Calculated properties

BiSbTe$_{3}$, sheet, under an in-plane biaxial strain of +4.5% by GGA-PBEsol => electron affinity 5.06 eV
AgPSe$_{2}$ [C2/m] by GGA-PBEsol (remark: doubtful: it includes the strain energy of another functional's geometry) => energy of formation 0.01 eV/atom
magnesium germanium nitride [P3m1] by PBE+D3 => lowest optical phonon at the zone centre (negative if imaginary) 153.0 cm⁻¹
NbWS3Se [P3m1], -2% biaxial strain in the (0001) plane by optB88-vdW => density of states within about 0.2 eV of the Fermi level 0.475 states/eV per atom
BiCuSeO [P4/nmm], [100] axis strained uniaxially by -1.6% by GGA-PBE => volume 17.7 Å³/atom
YGaN$_{2}$ [P3m1] by SevenNet-l3i5 (machine-learned potential) => shear modulus (Hill average) 31.41 GPa, Young's modulus (Hill average) 86.92 GPa, elastic constant C11 172.4 GPa, elastic constant C12 85.68 GPa, elastic constant C13 105.4 GPa, elastic constant C33 186.8 GPa
NaCrTeS$_{4}$ [P2/m] by GGA-PBEsol => net moment 0.43 μB/atom
Tb$_{3}$Cr$_{3}$Ag [Pnma] by GGA-PBE => volume 21.8 Å³/atom
Ta$_{2}$VO$_{6}$ [Cmmm] by GGA-PBE => net moment 0.28 μB/atom
BiSbS$_{3}$, sheet, +1.5% in-plane uniaxial strain perpendicular to the shortest lattice vector by GGA-PBE (remark: doubtful) => electron affinity 5.36 eV
In$_{6}$AlAs$_{4}$Sb$_{3}$ [R3m], (0001)-plane biaxial strain: -1% by PET-OMat-S (machine-learned potential) => volume 31.2 Å³/atom
AgNiCu$_{2}$Al$_{4}$ [Pmmm] by PET-OMat-S (machine-learned potential) => volume 13.8 Å³/atom
NiAgCu4Al2 [R3m], +1.6% uniaxial strain along [11-20] by GGA-PBEsol => mean transverse strain -0.622 %
ordered Ge$_{0.25}$Si$_{0.75}$ [P2/m] by GGA-PBEsol => theoretical smallest direct gap 0.502 eV
cubic hafnium oxide [Fm-3m] by GGA-PBE => hole mass (harmonic mean over directions) 0.725 m_e
ordered W$_{0.5}$Mo$_{0.5}$Se$_{3}$ [Pmma] by PET-OMAD-S (machine-learned potential) (remark: doubtful: it relaxed to a cell whose proportions differ from the given one's by over 8%) => volume 32.1 Å³/atom